compound & symmetry & case & method & remark & result & measured \\
\hline
TaVO5(010) & P2_1/m & 9.3-Å-thick slab & PET-MAD-S 1.6 (machine-learned potential) & - & E_surf 0.7 J/m2 & - \\
PdAu4(001) & C2/m & 6.0-Å-thick slab & PBEsol & - & work function 5.1 eV & - \\
Y3In2N5 & R-3m & (11-20) surface, 6.9 Å film & HSE06 & - & E_vac − E_VBM 4.1 eV & - \\
orthorhombic cesium lead bromide(010) & - & 4.5-Å-thick slab & PBEsol & - & electron affinity 2.6 eV & - \\
HfS2 (hafnium disulfide) & I-42d & (110)-oriented surface, 7.8-Å-thick slab & LDA & doubtful: the cells may differ in a second way, such as a distortion that only some of them made, so their differences needn't come from the stated change & electron affinity 5.1 eV & - \\
Na3OCl & Pm-3m & neutral vacancy on the sodium sublattice (VNa), 35-atom supercell & PBEsol & - & net spin magnetic moment per cell 1 μB; largest local spin magnetic moment μ_spin 0.312 μB & - \\
Al8AsPSb6 & Amm2 & - & LDA & doubtful: it includes the strain energy of another functional's geometry & Al4PSb3–Al4AsSb3 mixing energy (Pmm2 endmembers as reference) 0.326 meV atom⁻¹ & - \\
VC (vanadium carbide) & Immm & - & WC & - & calculated E_gap 0.0 eV & VC (NaCl type, Fm-3m): band gap 0 eV (a metal, no gap) \\
In2S3 & R-3 & (11-20) surface, 9.7 Å film & PBE+D3 & - & E_vac − E_VBM 6.3 eV & - \\
Ta2AsP & Imm2 & neutral phosphorus antisite on the arsenic site (PAs), 36-atom supercell & PBE & - & density of states N(E) averaged over approximately EF ± 0.4 eV 0.190 states/eV per atom & - \\
1T-SnSSe & - & isolated sheet, 3L & r²SCAN+D3(BJ) & doubtful & electron affinity 5.0 eV & - \\
YSc2InN4 & Pmmm & oxygen incorporated on the nitrogen sublattice (ON) (next to 2 In, 2 Sc and 2 Y), substituted fraction x = 1/16 & PBEsol & - & substitution energy E_sub -2.8 eV & - \\